DFT results

According to DFT (r2SCAN), In at the Σ9 (221)[1-10] symmetric tilt grain boundary in fcc Cu (substituting for Cu 2.2 Å from the boundary plane, one solute atom per 0.77 nm²) (remark: this method missed its lab check) has a solute binding energy relative to a substitutional site in bulk Cu, negative if bound of -0.14 eV.
According to RPBE, S at the Cu(111)/TiN(111) coincidence interface with N-terminated TiN (one solute atom per 0.66 nm², matched at 4:3 surface cells, rotated by 30°, TiN strained by -2.4% and -2.4%) (remark: not checked against measurements; an idealized interface, with no sites tried inside the TiN) has an energy change on moving the solute from a substitutional site in bulk Cu to the most stable segregation site of -0.13 eV.
At the DFT (r2SCAN) level, Cl at the coincidence interface of Cu(111) with N-terminated wurtzite AlN(000-1) (most stable interstitial site, one solute atom per 0.72 nm², matched at 13:9 surface cells, rotated by 13.9°, AlN strained by -2.2% and -2.2%) (remark: not checked against measurements; an idealized interface, with no sites tried inside the AlN) shows a solute binding energy relative to a substitutional site in bulk Cu, negative if bound of -1.19 eV.
At the DFT (r2SCAN) level, Zr at the coincidence interface of Cu(111) with β-Si3N4(0001) (substituting for Cu 0.4 Å from the interface plane, one solute atom per 0.50 nm², matched at 9:1 surface cells, rotated by 0°, Si3N4 strained by -0.3% and -0.3%) (remark: not checked against measurements; an idealized interface, with no sites tried inside the Si3N4) shows a solute binding energy relative to a substitutional site in bulk Cu, negative if bound of -1.13 eV.